Calculations on KGe3AsP2 (Pnma) with HSE yield a calculated energy gap of 1.53 eV.